Co6SiGe2 in P-62m, Zn dopant on a Ge site, site fraction 1/6 by r2SCAN meta-GGA -> density of states within about 0.4 eV of the Fermi energy 0.817 states/eV per atom, spin polarization ratio near the Fermi energy -67.01 %, highest spin moment of any atom 1.508 μ_B
SnZrHfS2Se4 in Cm by HSE06+D3(BJ) -> calculated band gap 0.99 eV